Relaxed structures from a DFT study of Cl2 adsorbed on α-cristobalite SiO2(101) with 4.9 F per nm²

They can include metastable forms and reference structures, such as a clean host or a free molecule. Learned potentials proposed many of the starting structures, and made any amorphous part.

A slab (Cl2F8H8O56Si32), relaxed in r2SCAN+rVV10 with the first 40 atoms held:
106
Lattice="12.8567 0 0 -2.0524 12.6918 0 0 0 25" pbc="T T F"
H 7.08 2.814 5
H 3.353 5.987 5
H -0.375 9.16 5
H 8.755 12.333 5
H 1.73 0.184 5.474
H 10.859 3.357 5.474
H 7.132 6.53 5.474
H 3.405 9.703 5.474
O 5.86 1.102 6.332
O 2.133 4.275 6.332
O 11.262 7.448 6.332
O 7.535 10.621 6.332
Si 6.589 2.542 6.355
Si 2.862 5.715 6.355
Si -0.866 8.888 6.355
Si 8.264 12.061 6.355
Si 2.254 0.294 6.843
O 9.267 0.518 6.773
Si 11.383 3.467 6.843
O 5.539 3.691 6.773
Si 7.656 6.64 6.843
O 1.812 6.864 6.773
Si 3.929 9.813 6.843
O 10.941 10.037 6.773
O 0 2.816 6.898
O 9.129 5.989 6.898
O 5.402 9.162 6.898
O 1.675 12.335 6.898
Si 5.232 0.017 7.345
O 2.383 1.84 7.29
Si 1.505 3.19 7.345
O 11.512 5.013 7.29
Si 10.634 6.363 7.345
O 7.785 8.186 7.29
Si 6.907 9.536 7.345
O 4.058 11.358 7.29
O 7.806 2.577 7.414
O 4.078 5.75 7.414
O 0.351 8.923 7.414
O 9.48 12.096 7.414
Si 9.103 1.718 7.845
Si 5.376 4.891 7.845
Si 1.649 8.064 7.845
Si 10.779 11.238 7.845
O 10.408 2.672 7.866
O 6.68 5.846 7.866
O 2.953 9.019 7.866
O -0.774 12.192 7.865
O 5.265 0.643 8.835
O 1.541 3.824 8.831
O 10.662 6.992 8.834
O 6.939 10.166 8.832
O 8.895 1.126 9.331
O 5.175 4.296 9.33
O 1.448 7.469 9.33
O 10.578 10.647 9.331
Si 4.724 0.362 10.328
O 0.275 2.082 10.299
Si 0.994 3.529 10.32
O 9.381 5.26 10.305
Si 10.113 6.701 10.323
O 5.644 8.441 10.303
Si 6.388 9.874 10.32
O 1.938 11.615 10.329
O 3.676 1.513 10.747
O -0.063 4.672 10.742
O 9.058 7.843 10.749
O 5.341 11.027 10.739
Si 9.524 1.27 10.814
Si 5.789 4.444 10.819
Si 2.059 7.611 10.821
Si -1.666 10.784 10.822
O 10.999 0.625 10.85
O 7.26 3.783 10.881
O 3.531 6.953 10.883
O -0.189 10.135 10.875
O 9.655 2.818 11.25
O 5.933 5.997 11.239
O 2.202 9.162 11.248
Si 12.502 0.987 11.299
Si 8.767 4.156 11.304
Si 5.039 7.33 11.301
Si 1.315 10.501 11.311
O -1.53 12.333 11.261
O 5.946 0.406 11.383
O 2.208 3.574 11.381
O 11.33 6.735 11.38
O 7.602 9.907 11.379
O 8.559 0.474 11.831
Si 3.51 2.726 11.801
O 4.812 3.668 11.835
Si -0.224 5.886 11.796
O 1.079 6.828 11.828
Si 8.905 9.06 11.802
O 10.22 9.982 11.82
Si 5.191 12.239 11.794
F 12.532 1.591 12.749
F 8.8 4.736 12.764
F 5.075 7.908 12.762
F 1.34 11.066 12.778
F 3.3 2.146 13.241
F -0.431 5.308 13.237
F 8.699 8.485 13.244
F 4.995 11.663 13.238
Cl 8.515 11.945 14.017
Cl 10.274 11.575 14.876

A slab (Cl2F8H8O56Si32), relaxed in r2SCAN+rVV10 with the first 40 atoms held:
106
Lattice="12.8567 0 0 -2.0524 12.6918 0 0 0 25" pbc="T T F"
H 7.08 2.814 5
H 3.353 5.987 5
H -0.375 9.16 5
H 8.755 12.333 5
H 1.73 0.184 5.474
H 10.859 3.357 5.474
H 7.132 6.53 5.474
H 3.405 9.703 5.474
O 5.86 1.102 6.332
O 2.133 4.275 6.332
O 11.262 7.448 6.332
O 7.535 10.621 6.332
Si 6.589 2.542 6.355
Si 2.862 5.715 6.355
Si -0.866 8.888 6.355
Si 8.264 12.061 6.355
Si 2.254 0.294 6.843
O 9.267 0.518 6.773
Si 11.383 3.467 6.843
O 5.539 3.691 6.773
Si 7.656 6.64 6.843
O 1.812 6.864 6.773
Si 3.929 9.813 6.843
O 10.941 10.037 6.773
O 0 2.816 6.898
O 9.129 5.989 6.898
O 5.402 9.162 6.898
O 1.675 12.335 6.898
Si 5.232 0.017 7.345
O 2.383 1.84 7.29
Si 1.505 3.19 7.345
O 11.512 5.013 7.29
Si 10.634 6.363 7.345
O 7.785 8.186 7.29
Si 6.907 9.536 7.345
O 4.058 11.358 7.29
O 7.806 2.577 7.414
O 4.078 5.75 7.414
O 0.351 8.923 7.414
O 9.48 12.096 7.414
Si 9.104 1.718 7.845
Si 5.376 4.891 7.845
Si 1.649 8.065 7.845
Si 10.778 11.238 7.845
O 10.408 2.673 7.866
O 6.68 5.847 7.866
O 2.954 9.019 7.865
O -0.774 12.191 7.866
O 5.268 0.651 8.831
O 1.533 3.819 8.834
O 10.666 6.993 8.832
O 6.94 10.162 8.835
O 8.902 1.122 9.33
O 5.175 4.296 9.33
O 1.449 7.475 9.331
O 10.569 10.646 9.331
Si 4.721 0.355 10.32
O 0.253 2.086 10.305
Si 0.984 3.528 10.323
O 9.374 5.267 10.304
Si 10.117 6.701 10.32
O 5.668 8.44 10.329
Si 6.399 9.881 10.328
O 1.951 11.6 10.297
O 3.664 1.497 10.742
O -0.071 4.669 10.749
O 9.068 7.853 10.74
O 5.351 11.03 10.748
Si 9.517 1.27 10.819
Si 5.787 4.437 10.82
Si 2.062 7.611 10.822
O -0.182 10.144 10.849
Si -1.658 10.789 10.814
O 10.987 0.61 10.88
O 7.259 3.78 10.881
O 3.539 6.962 10.874
O 9.661 2.823 11.239
O 5.93 5.988 11.249
Si 12.494 0.983 11.304
Si 8.767 4.157 11.3
Si 5.043 7.327 11.311
O 2.197 9.159 11.262
Si 1.32 10.505 11.298
O -1.527 12.337 11.251
O 5.936 0.401 11.38
O 2.202 3.562 11.38
O 11.332 6.735 11.379
O 7.623 9.925 11.382
O 8.54 0.494 11.835
Si 3.504 2.712 11.796
O 4.808 3.653 11.827
Si -0.223 5.887 11.802
O 1.093 6.807 11.819
Si 8.919 9.066 11.794
O 10.235 9.991 11.831
Si 5.185 12.244 11.801
F 1.351 11.111 12.748
F 12.526 1.564 12.764
F 8.801 4.734 12.762
F 5.067 7.893 12.778
F 3.296 2.134 13.237
F -0.431 5.313 13.244
F 8.721 8.491 13.238
F 4.974 11.665 13.242
Cl -0.605 8.77 14.016
Cl 1.156 8.401 14.872
